r2SCAN with the gap of HSE06, with independent particles run on Zn₃BeTe₄ (P4̄3m, #215) finished: highest principal long-wave refractive index = 2.69, energy of the single oscillator that stands for its dispersion = 5.3 eV